fluorinated (-111) surface of monoclinic HfO₂ with 18.3 F atoms per nm², C atom (bonded to 3 H and C; one of 2 alike) of intact adsorbed acetone, at a coverage of 0.76/nm²; PBEsol ΔSCF on r2SCAN+rVV10 geometries (remark: not checked against measurements; the surface is metastable, as it has a lower form; a bond of the surface opens); ΔE_B(C 1s) versus C bonded to 3 H and C in acetone vapour: 0.43 eV
cubic ZrC (Fm-3m, no. 225), (111)[11-2] shear loading, all other σ_ij = 0; DFT (PBEsol); true (Cauchy) shear stress when sheared by 1.4%: 2.52 GPa; true (Cauchy) shear stress when sheared by 3.5%: 6.37 GPa; true (Cauchy) shear stress when sheared by 7%: 12.8 GPa; true (Cauchy) shear stress when sheared by 10.5%: 19.2 GPa; true (Cauchy) shear stress when sheared by 14%: 25.2 GPa
amorphous In-Ga-Zn oxide (In:Ga:Zn = 1:3:6), O atom (bonded to 1 In, 1 Ga and 1 Zn; 2.50 Å from the defect) at interstitial H (charge +1; as a hydroxyl; nearest metals Zn at 2.5 Å, Zn at 2.5 Å, Zn at 2.6 Å, Ga at 3.1 Å and In at 3.6 Å); DFT (r2SCAN) (remark: such values missed their lab check; a learned potential made the glass; includes a lasting rearrangement of the glass; the sign means little, as η is near 1); oxygen-17 quadrupolar coupling C_Q: 2.70 MHz; asymmetry η_Q of the quadrupole coupling tensor: 0.94
amorphous Al₂O₃ film with TiN(001) top and bottom electrodes and 5.2 × 10¹⁴ cm⁻² of extra oxygen, Ti atom (bonded to 5 O at 1.75 to 2.18 Å and 1 N at 2.06 Å; bonded to the added O; 1.9 Å into the amorphous Al2O3 from the electrode's outer plane) at interstitial O (1.7 Å into the amorphous Al2O3 from the electrode's outer plane) in a stack; r2SCAN ΔSCF (remark: atoms' shifts narrowly missed their lab check; one small model of the interface; the stack has a lower, rebuilt form; includes a wider rearrangement of the stack; atoms move off their sites; a final state screened by an electron from the metal, up to 1 eV under the poorly screened one); Ti 2p3/2 core-electron binding energy (CEBE) from the Fermi level, with one-line calibration to experiment: 456.39 eV; E_B(Ti 2p) − mean E_B(Ti 2p, defect-free electrode interior): 1.35 eV